4H-silicon carbide (P6$_3$mc), S-on-C substitution paired with a C vacancy, 4H structure, net charge +1, Cs-symmetric geometry
functional: DFT-r2SCAN
average S–Si bond length over 3 bonds to the defect S: 2.157 Å
total spin magnetic moment: 1 Bohr magnetons